Q: What does ωB97M-V//r2SCAN+rVV10 give for the reaction Ru(PhEt)(Et-chd·H)* + H2 → Ru(Et-chd·H)(H2)* + PhEt (with further changes of bonds) on a-HfO2 surface terminated by OH (6.7 nm⁻²), with Ru(PhEt)(Et-chd) anchored through Ru to the O of a surface O-H group whose H has moved to the Et-chd ligand (1.19 nm² of surface per supercell) (remark: not checked against measurements; one patch of a glass that a learned potential made; other bonds change too; the precursor's own reaction is doubtful)?
A: The reaction energy (from the separated reactants to the adsorbed products) is 0.02 eV, the reaction energy (from the separated reactants to the separated products) is 0.22 eV and the desorption energy of the gaseous product is 0.20 eV.

Q: What does transition-state theory on optB88-vdW//r2SCAN+rVV10 give for the reaction Hf(NO3)4 → HfN4O12* (with its ring open) at a full inhibitor layer of acetic acid (bound by AcOH → C2H3O2* + ½ H2; 7.4 per nm²) on W(110) (clean surface) (1.48 nm² supercell, gas pressure 10 Pa) (remark: not checked against measurements; from a constrained structure, not a true saddle; its electronic state is in doubt; other bonds change too; the adsorbed precursor is ionized, so this holds only at about one per cell; the inhibitors move aside, over an unknown barrier; the top may be a constrained point on the way into the layer; with estimated vibrations)?
A: The log10 of the net rate per site in s⁻¹, ignoring competing reactions (150 °C) is -10.0, the log10 of the net rate per site in s⁻¹, ignoring competing reactions (250 °C) is -8.7 and the log10 of the net rate per site in s⁻¹, ignoring competing reactions (350 °C) is -7.7.